First-principles data

formula, case, theory, remark, initial-state O 1s binding-energy shift (relative to its element's mean in the defect-free film) [eV], initial-state O 1s binding-energy shift (relative to the same atom without the defect) [eV]
low-density non-crystalline InGaZnO4 (mass density 5.24 g/cm³), "O atom (bonded to 1 Ga and 3 Zn; 4.00 Å from the defect) at interstitial H (charge -1; as H on metal; nearest metals Ga at 1.6 Å, Ga at 1.8 Å, Ga at 2.6 Å, Zn at 2.7 Å and Zn at 3.4 Å)", r²SCAN, "not checked against measurements; a learned potential made the glass; usually not the lowest form at this charge; without the cell's charged background, about 0.2 eV higher per unit of positive charge; with the core hole its sign may differ", 0.37, -0.03